Simulation summary

K4Ga3AlSi4O16 (I-4)
functional: PBEsol
maximum longitudinal piezoelectric stress coefficient: 0.49 C/m²
highest longitudinal piezoelectric charge constant: 10.3 pC/N
maximum longitudinal piezoelectric voltage coefficient: 167.6 mV m/N
max. piezoelectric shear coefficient d_shear: 22.6 pC/N
hydrostatic charge constant (d_h): 0.0 pC/N
maximum thickness-mode coupling k_t² for longitudinal bulk acoustic waves: 5.6 %